Calculated properties

Task: estimate the r²SCAN result for Y3GaAlSb5 in R3m (remark: without LO-TO splitting).
Answer: top zone-centre optical mode 301 cm⁻¹

Task: estimate the r²SCAN result for Zr2Pd2LiAg in Amm2.
Answer: volume per atom 17.6 Å³/atom

Q: What does HSEsol+SOC give for BaLu2O3 in P-3m1?
A: The volume per atom is 15.0 Å³/atom.

Task: estimate the r²SCAN result for YPdAs in P-6m2.
Answer: ρab (phonon-limited, 300 K) 45.02 μΩ cm, ρc (phonon-limited, 300 K) 32.14 μΩ cm, λe-ph 0.396 and mean free path of electrons at 300 K 6.216 nm